Calculated properties

Within r2SCAN + a Boltzmann size-effect model, orthorhombic WPt2 (No. 71) ((010) top surface, current along [100], single crystal with fully diffuse surfaces) (remark: not checked against measurements; its bulk resistivity comes from a calculation that missed its lab check) is found to have an electrical resistivity at T = 295 K for a square cross-section interconnect line with 5 nm width of 15.4 μΩ cm, an electrical resistivity at T = 295 K for a square cross-section interconnect line with 10 nm width of 12.1 μΩ cm and an electrical resistivity at T = 295 K for a square cross-section interconnect line with 20 nm width of 10.5 μΩ cm.
Within r2SCAN + a Boltzmann size-effect model, orthorhombic Lu2Ni2In (No. 65) ((010) top surface, current along [001], single crystal with fully diffuse surfaces, with the a axis shorter than b) (remark: not checked against measurements; its bulk resistivity comes from a calculation that missed its lab check) is found to have an electrical resistivity at T = 295 K for a square cross-section interconnect line with 5 nm width of 22.0 μΩ cm, an electrical resistivity at T = 295 K for a square cross-section interconnect line with 10 nm width of 17.4 μΩ cm and an electrical resistivity at T = 295 K for a square cross-section interconnect line with 20 nm width of 14.8 μΩ cm.
Within RPBE + a Boltzmann size-effect model, tetragonal Lu2Au2In (No. 127) ((100) top surface, current along [001], single crystal with fully diffuse surfaces) (remark: not checked against measurements; its bulk resistivity comes from a calculation that missed its lab check; the phonons aren't converged; the lattice has imaginary phonons at 295 K in one or more functionals) is found to have an electrical resistivity at T = 295 K for a square cross-section interconnect line with 5 nm width of 29.8 μΩ cm, an electrical resistivity at T = 295 K for a square cross-section interconnect line with 10 nm width of 26.5 μΩ cm and an electrical resistivity at T = 295 K for a square cross-section interconnect line with 20 nm width of 24.8 μΩ cm.